Computed values

r2SCAN meta-GGA run on Sc3Ir4Al (space group Pmmm) finished: B0 = 194 GPa
r2SCAN+U run on GdVO4 (space group I41/amd) finished: formation energy = -3.18 eV atom⁻¹